* Sn3Ti3Ta2Zr in Amm2: optB88-vdW energy of formation 0.0 eV per atom
* Cr3Sn2Te8 in C2/m: MACE-MPA-0 (machine-learned potential) energy of formation -0.2 eV per atom
* C38H52N2O2 in P-1: r2SCAN+D3(BJ) energy of formation -0.2 eV per atom
* UO2F2 in R-3m: rVV10 energy of formation -3.4 eV per atom [lab value: formation enthalpy -1653.5 kJ/mol (single crystal, 298.15 K, solution calorimetry)]
* Ga2AlSb2P in Imm2: PET-MAD-S 1.6 (machine-learned potential) energy of formation -0.3 eV per atom
* TlWCl6 in F-43m: revTPSS (remark: doubtful: it includes the strain energy of another functional's geometry) energy of formation -0.9 eV per atom
* Au4AgBa2Sb3 in P-4m2: HSE06 (remark: doubtful: it includes the strain energy of another functional's geometry) energy of formation -0.6 eV per atom
* AlNi6Mn5 in Immm: TM (remark: doubtful: it includes the strain energy of another functional's geometry) energy of formation -0.2 eV per atom
* AuLiSr2P2 in Pmm2: HSE06 energy of formation -1.0 eV per atom
* La4CoBi2 in Cmmm: HSE06 energy of formation -0.7 eV per atom
* MgSc2SiO6 in R-3: PBEsol energy of formation -3.2 eV per atom
* PtSnWS6 in P3m1: r2SCAN+rVV10 energy of formation -0.5 eV per atom
* AgLiC2 in P-6m2: MACE-MPA-0 (machine-learned potential) energy of formation 0.3 eV per atom
* Mo2Zr3HfGe4 in Amm2: LDA (remark: doubtful: it includes the strain energy of another functional's geometry) energy of formation -0.7 eV per atom
* WNb2S2Te4 in P3m1: vdW-DF-cx (remark: doubtful: it includes the strain energy of another functional's geometry) energy of formation -0.5 eV per atom
* C4H8N10S8 in P-1: LDA (remark: doubtful: it includes the strain energy of another functional's geometry) energy of formation 0.0 eV per atom